{"compound": "α-cristobalite SiO2(101) surface with 4.9 single silanol groups per nm²", "system": "band of the O-H stretch of weakly hydrogen-bonded OH bonded to Si (one mode per cell) at the reacting site before the step O-SiMe3* + SiH2Cl2 → O-SiH2Cl* + SiMe3Cl (earlier: SiMe3(NMe2) binds at O-H and loses NMe2 as HNMe2), 1.6 nm² supercell", "method": "PBEsol", "remark": "not checked against measurements; rough, from few k-points", "infrared intensity per cell, sum of the two in-plane polarizations [km/mol]": 510}